Calculated properties

At the DFT (r2SCAN) level, Lu-doped layered hexagonal Al<sub>0.75</sub>Sc<sub>0.25</sub>N (2.08% of cation sites, layers held flat) (fully relaxed, single Al<sub>35</sub>Sc<sub>12</sub>LuN<sub>48</sub> SQS) (remark: not checked against measurements) shows a total energy relative to the wurtzite structure of 123.6 meV per formula unit.
According to transition-state theory with Eckart tunneling on ωB97M-V//ωB97X-D3(BJ), the gas-phase oxidative addition Rh(acac) + CH3OH → RhH(CH3O)(acac) (acac: acetylacetonate) (remark: this method missed its lab check on rates; a ground state's spin is unsure; needs a change of spin, so may be far slower; may be far slower at low pressure) has a log10 of the high-pressure rate constant k<sub>∞</sub> (cm³ molecule⁻¹ s⁻¹) on the singlet potential energy surface at T = 100 °C of -15.7, a log10 of the high-pressure rate constant k<sub>∞</sub> (cm³ molecule⁻¹ s⁻¹) on the singlet potential energy surface at T = 200 °C of -15.6, a log10 of the high-pressure rate constant k<sub>∞</sub> (cm³ molecule⁻¹ s⁻¹) on the singlet potential energy surface at T = 300 °C of -15.5 and a log10 of the high-pressure rate constant k<sub>∞</sub> (cm³ molecule⁻¹ s⁻¹) on the singlet potential energy surface at T = 400 °C of -15.5.